## cubic diamond (C), substitutional chlorine atom (Cl_{C}), defect charge +2, electron spin 1/2, point symmetry close to C_3v
r2SCAN on HSE06 geometries results
total carbon spin population: 0.81 electrons
total chlorine spin population: 0.19 electrons

## hydroxylated α-Al2O3(0001), with 15.3 bridging OH per nm², band of the Al-O stretch of OH bonded to two Al (mixed with the bend of OH bonded to two Al; 2 modes per cell) at the reacting site after the step O-H* + O-MoF5* → (O)2MoF4* + HF (earlier: MoF6 binds at O-H and loses F as HF), 1.4 nm² cell
rev-vdW-DF2 results
remark: such values missed their lab check in r2SCAN+rVV10; the product may have lower forms; less sure, as it couples to atoms that were held
intensity-weighted mean harmonic frequency: 687 cm-1

## gas-phase dissociative electron attachment e⁻ + HfCl3(OtBu) → HfCl3 + OtBu⁻
r2SCAN-D4//ωB97X-D3(BJ) results
remark: not checked against measurements
thermochemical threshold Eth(0 K): 3.65 eV

## amorphous InGaZnO4 (cooled at 270 K/ps), Zn atom (bonded to 4 O; 3.96 Å from the defect) at interstitial H (charge +1; as a hydroxyl; nearest metals Ga at 2.5 Å, Zn at 2.5 Å, Ga at 2.7 Å, Ga at 3.4 Å and In at 3.4 Å)
r2SCAN results
remark: such values missed their lab check; a learned potential made the glass
⁶⁷Zn NMR quadrupolar coupling parameter C_Q: -17.0 MHz
ηQ: 0.61

## gaseous RuCl3(NH2), name: amidotrichlororuthenium
B2GP-PLYP-D3(BJ)//ωB97X-D3(BJ) results
remark: not checked against measurements
adiabatic ionization energy: 8.79 eV
vertical EA: 1.96 eV

## bare MgO(100), N atom (bonded to 2 C and Hf, and to Mg of the surface; N-C 1.46 Å, N-Hf 2.15 Å, N-surface Mg 2.29 Å; one of 2 alike) of intact adsorbed Hf(NMe2)4, coverage 0.71 per nm²
r2SCAN+rVV10 results
perpendicular height above the outermost heavy atom of the adsorbate-free substrate: 2.4 Å

## a free-standing (011) film of 8 cation layers cut from polar orthorhombic (Pca21) Hf0.5Zr0.5O2, polar axis c, Hf and Zr in alternate planes, with 1 H2O taken up on each face per 37 Å² cell
r2SCAN on r2SCAN+rVV10 geometries results
remark: not checked against measurements; it may have no barrier to the lower form; sensitive to the arrangement of H; only metastable
vacuum level step across the film (positive-polarization side minus negative-polarization side): -2.01 eV

## CNH₂* → NH₂* + C* on C-precovered Rh(111) (4.0 C/nm²), slab area 1.01 × 10⁻¹⁴ cm² per cell
rev-vdW-DF2 results
remark: the layer rearranges into a higher form than its reference, and a lower one may exist
C-N bond length in the transition state (breaking bond): 2.16 Å
TS imaginary mode frequency with a frozen slab (absolute value): 327 cm-1
transition-state net Bader charge of the adsorbate: -0.40 e
zero-point energy correction to the forward activation energy: -0.06 eV

## (110) facet of RhAl, Al/Rh-terminated, with adsorbed CN, slab area 1.01 × 10⁻¹⁴ cm² per cell
rev-vdW-DF2 results
remark: not checked against measurements; the surface itself rearranges; lies above a mixture of thinner and denser layers in rev-vdW-DF2; may be far too high, as forms that rebuild the surface were set aside
Ē_f per adsorbate (θ = 9.9 nm⁻², zero of energy: CH₄(g), NH₃(g), H₂(g)): 2.98 eV

## amorphous Ga2O3, O atom (bonded to 3 Ga; 3.67 Å from the defect) at interstitial H (charge -1; as a hydroxyl; nearest metals Ga at 2.4 Å, Ga at 2.7 Å, Ga at 2.8 Å, Ga at 2.9 Å and Ga at 3.1 Å)
r2SCAN results
remark: such values missed their lab check; a learned potential made the glass; metals trap two of the electrons, and in HSE06 such forms are almost never as stable as charge +1
NQCC C_Q for ¹⁷O: 5.33 MHz
ηQ: 0.36

## process VO₂(g) + e⁻ → VO(g) + O⁺(g) + 2e⁻
ωB97M-V//ωB97X-D3(BJ) results
remark: not checked against measurements
thermochemical threshold Eth(0 K): 19.14 eV

## Si(100) 2×1 with both atoms of every dimer bearing one H, etch step (*Si)2(*SiH)SiCl + HCl(g) → (*Si)(*SiH)SiCl2 + *SiH (HCl breaking the Si-Si back bond), periodic surface cell, 1.18 nm² in area
transition-state theory on HSE06-D3(BJ)//r2SCAN+rVV10 results
remark: r2SCAN+rVV10 missed its lab check on barriers; other bonds change too
log10 of the rate per vacant site in s⁻¹ for barrier crossing from the gas phase, 1 Torr and 25 °C: -21.4
log10 of the rate per vacant site in s⁻¹ for barrier crossing from the gas phase, 1 Torr and 250 °C: -11.0
log10 of the rate per vacant site in s⁻¹ for barrier crossing from the gas phase, 1 Torr and 600 °C: -5.3
lg(k/s⁻¹) at 25 °C, reactant already adsorbed: -15.6
lg(k/s⁻¹) at 250 °C, reactant already adsorbed: -3.8

## the aqueous cleavage of the Ge-H bond of GeH(SiH3)2-H (a cluster model of SiGe) by F⁻, 3 further explicit waters, etchant at 1 mol/L, direct path with no adduct
B3LYP-D4/C-PCM results
remark: this method missed its lab check; ωB97M-V's barriers for Ge and SiGe are far above those from measured etch rates
rise in G at 25 °C evaluated between the same two points as the ωB97M-V barrier: 197.0 kJ/mol

## a-InGaZnO (In:Ga:Zn = 1:2:1), O atom (bonded to 2 In and 1 Ga; 2.92 Å from the defect) at an O vacancy holding one H (charge +1; as H on metal; the missing O was bonded to 1 In, 2 Ga and 1 Zn; nearest metals Ga at 1.8 Å, Ga at 2.1 Å, In at 2.2 Å, Zn at 2.4 Å and Zn at 3.6 Å)
r2SCAN results
remark: not checked against measurements; a learned potential made the glass; without the cell's charged background, about 0.2 eV higher per unit of positive charge; with the core hole its sign may differ
ΔEB(O 1s, initial state) with respect to the pristine-film O average: -0.49 eV
initial-state oxygen 1s core-electron binding energy minus that of the same atom without the defect: 0.10 eV

## WN (space group No. 221), Au dissolved, chemical-potential range limited by precipitation of the pure elements or by vacancies forming spontaneously, without other compounds as competing phases
optB86b-vdW on r2SCAN geometries results
remark: not checked against measurements
activation energy for interstitial diffusion at equilibrium under W-rich conditions, referenced to the most stable site: 4.31 eV
activation energy for interstitial diffusion at equilibrium under N-rich conditions, referenced to the most stable site: 4.66 eV

## reaction Ru(EtCp)(dmpd)* → Ru(CH3C(CH)CHC(CH2)CH3)(EtCp)* + H* on Ru(0001) precovered with 1.3 (EtCp) per nm², 1.59 nm² cell, dmpd: 2,4-dimethylpentadienyl
rev-vdW-DF2 results
remark: the barrier may be too high, as the path starts above the reactants' lowest state
C-H bond length in the transition state (breaking bond): 1.40 Å
TS imaginary mode frequency with a frozen slab (absolute value): 120 cm-1
transition-state net Bader charge of the adsorbate: -0.56 e
zero-point energy correction to the forward activation energy: -0.27 eV

## polar orthorhombic (Pca21) HfO₂ with Ca on 3.12% of the cation sites and compensating vacancies on 1.56% of the O sites, (111)-oriented film at -2% biaxial strain, single Hf₃₁CaO₆₃ special quasirandom structure
r2SCAN+rVV10 results
mass density: 10.499 g/cm^3
effective polar optical phonon frequency: 320 cm-1

## wurtzite ZnO alloyed with Mg at 33.3% of the cation sites, σ = 0, Zn₃₂Mg₁₆O₄₈ SQS (one configuration), lowest path found for P reversal of 48 f.u., no constraint on the path
r2SCAN+rVV10 results
transition-state cell volume normalised by the number of cation sites: 22.54 Å^3
axial ratio c/a at the transition state: 1.333
computed bandgap (at the transition state): 2.11 eV

## amorphous Si2N2O, reaction Si-N + H2 → Si-H + H-N of one molecule with one Si-N bond, at one 1.69 Å bond picked as typical, with the attacked Si bonded to 1 O and 3 N, and the leaving N to 3 Si at angles of 90° and 156° to the bond, at the transition state
r2SCAN+rVV10 results
remark: a learned potential made the glass; the attacked bond doesn't fully break
wavenumber of the imaginary mode with the remaining glass immobilised: 941 cm-1
Si–N distance for the scissile bond (attacked to departing atom): 1.83 Å
distance between the attacked Si and the attacking H of the molecule: 1.70 Å
H–H separation between the attacking and transferring atoms of the molecule: 1.16 Å
N(leaving)–H(transferred) distance: 1.19 Å

## Ni2ZnGe (space group Fm-3m)
r2SCAN + Boltzmann transport with electron-phonon scattering results
remark: this method missed its lab check on Hall coefficients for a constant mean free path
ordinary RH (295 K, B → 0): 0.961 ×10⁻¹⁰ m³/C
phonon-limited Hall mobility μH at 295 K: 6.8 cm² V⁻¹ s⁻¹

## amorphous-state AlOF, reaction AlCl* + 2 F* → Al vacancy + AlF2Cl(g) at a top Al atom (originally bonded to 4 F and 2 O), rebuilt surface structure, A_cell = 1.39 nm²
rev-vdW-DF2//r2SCAN+rVV10 results
remark: not checked against measurements; one site of one small amorphous model
energy to desorb the etch product: 4.65 eV

## Nb (space group No. 229), substitutional calcium atom (Ca_{Nb})
r2SCAN + defect scattering theory results
residual resistivity per atomic percent in the dilute limit: 5.30 μΩ cm per at.%

## atomic O adsorbed on a free monolayer of h-BN, surface coverage 0.74 /nm²
ωB97M-V//r2SCAN+rVV10 results
remark: not checked against measurements
E_slab+ads − E_slab − E_ads,free: -1.51 eV
adsorption energy per half O₂ molecule consumed, free O₂ as reference: 1.16 eV

## AlN(10-10), outermost Al atoms each bonded to one NH₂, outermost N atoms each bonded to one H, reaction N-H* + AlMe2Cl → N-AlMeCl* + CH4 (first ligand exchange), slab model with a 0.93 nm² lateral cell
transition-state theory on HSE06-D3(BJ)//r2SCAN+rVV10 results
remark: r2SCAN+rVV10 missed its lab check on barriers
log₁₀ of the rate of crossing the barrier from the gas, per free site, in s⁻¹, at p = 1 Torr and T = 400 °C: 3.6
common logarithm of the rate constant in s⁻¹ for the adsorbed reactant to cross the barrier at 100 °C: -3.7
common logarithm of the rate constant in s⁻¹ for the adsorbed reactant to cross the barrier at 200 °C: -0.2
common logarithm of the rate constant in s⁻¹ for the adsorbed reactant to cross the barrier at 300 °C: 2.1
common logarithm of the rate constant in s⁻¹ for the adsorbed reactant to cross the barrier at 400 °C: 3.7